DFT results

1. gaseous IrF2(OH)⁻, doublet, anion of: difluoro(hydroxo)iridium: ωB97X-D3(BJ) zero-point energy E_ZP 0.466 eV, lowest harmonic wavenumber ν̃_min 122 1/cm, harmonic wavenumber of the highest-frequency mode 3779 1/cm
2. gaseous Ta(NtBu)Br⁻, doublet, anion of: bromo(tert-butylimido)tantalum: ωB97X-D3(BJ) zero-point energy E_ZP 3.447 eV
3. gaseous GaMe2(AsH3), name: (arsine)dimethylgallium: ωB97X-D3(BJ) zero-point energy E_ZP 2.599 eV
4. gaseous InH2(NHMe), name: dihydrido(methylamido)indium: ωB97X-D3(BJ) zero-point energy E_ZP 1.796 eV
5. gaseous C(OH)2, name: dihydroxocarbon: ωB97X-D3(BJ) zero-point energy E_ZP 0.925 eV, lowest harmonic wavenumber ν̃_min 650 1/cm, harmonic wavenumber of the highest-frequency mode 3868 1/cm
6. gaseous CHCl=CHCl⁺, doublet, cation of: (Z)-1,2-dichloroethylene: ωB97X-D3(BJ) (remark: the ion is twisted about the double bond) zero-point energy E_ZP 0.934 eV, lowest harmonic wavenumber ν̃_min 166 1/cm, harmonic wavenumber of the highest-frequency mode 3212 1/cm
7. gaseous TeH(SiH3)⁻, doublet, anion of: hydrido(silyl)tellurium: ωB97X-D3(BJ) zero-point energy E_ZP 0.760 eV, lowest harmonic wavenumber ν̃_min 128 1/cm, harmonic wavenumber of the highest-frequency mode 2164 1/cm
8. gaseous GaF3(SMe2)⁻, doublet, in loosely held pieces, anion of: (dimethyl sulfide)trifluorogallium: ωB97X-D3(BJ) zero-point energy E_ZP 2.086 eV
9. gaseous RuCl3(NH2), name: amidotrichlororuthenium: ωB97X-D3(BJ) zero-point energy E_ZP 0.838 eV, lowest harmonic wavenumber ν̃_min 105 1/cm, harmonic wavenumber of the highest-frequency mode 3645 1/cm
10. gaseous TiI3, name: titanium triiodide: ωB97X-D3(BJ) zero-point energy E_ZP 0.065 eV
11. gaseous CF3CH2I, name: 1,1,1-trifluoro-2-iodoethane: ωB97X-D3(BJ) zero-point energy E_ZP 1.174 eV, lowest harmonic wavenumber ν̃_min 83 1/cm, harmonic wavenumber of the highest-frequency mode 3219 1/cm
12. gaseous CoF4, name: cobalt tetrafluoride: ωB97X-D3(BJ) zero-point energy E_ZP 0.240 eV, lowest harmonic wavenumber ν̃_min 180 1/cm, harmonic wavenumber of the highest-frequency mode 735 1/cm
13. gaseous CFBrI2⁻, doublet, anion of: bromofluorodiiodomethane: ωB97X-D3(BJ) zero-point energy E_ZP 0.190 eV, lowest harmonic wavenumber ν̃_min 42 1/cm, harmonic wavenumber of the highest-frequency mode 1041 1/cm
14. gaseous Zn(NMe2)2, name: bis(dimethylamido)zinc: ωB97X-D3(BJ) zero-point energy E_ZP 4.451 eV
15. gaseous LuI2⁻, singlet, anion of: lutetium diiodide: ωB97X-D3(BJ) zero-point energy E_ZP 0.021 eV
16. gaseous TiF4(py)⁺, doublet, in loosely held pieces, cation of: tetrafluoro(pyridine)titanium: ωB97X-D3(BJ) zero-point energy E_ZP 2.669 eV
17. gaseous AuBr⁺, doublet, cation of: gold monobromide: ωB97X-D3(BJ) zero-point energy E_ZP 0.013 eV, harmonic frequency 215 1/cm
18. gaseous CH2SiMe3⁺, singlet, rearranged, cation of: trimethylsilylmethyl radical: ωB97X-D3(BJ) zero-point energy E_ZP 3.791 eV
19. gaseous Hf(MeCp)2Me(OMe), name: methoxo(methyl)bis(methylcyclopentadienyl)hafnium: ωB97X-D3(BJ) zero-point energy E_ZP 8.261 eV
20. gaseous ZnF(OH), name: fluoro(hydroxo)zinc: ωB97X-D3(BJ) zero-point energy E_ZP 0.397 eV
21. gaseous MoCp(NH2)2⁻, triplet, anion of: diamido(cyclopentadienyl)molybdenum: ωB97X-D3(BJ) (remark: a ground state's spin is unsure) zero-point energy E_ZP 3.602 eV
22. gaseous ScO(OH)⁺, doublet, cation of: hydroxooxoscandium: ωB97X-D3(BJ) zero-point energy E_ZP 0.402 eV
23. gaseous MnCl(CO)3⁺, sextet, cation of: tricarbonylchloromanganese: ωB97X-D3(BJ) zero-point energy E_ZP 0.606 eV, lowest harmonic wavenumber ν̃_min 33 1/cm, harmonic wavenumber of the highest-frequency mode 2345 1/cm
24. gaseous VOF3⁺, doublet, cation of: trifluorooxovanadium: ωB97X-D3(BJ) zero-point energy E_ZP 0.281 eV, lowest harmonic wavenumber ν̃_min 36 1/cm, harmonic wavenumber of the highest-frequency mode 948 1/cm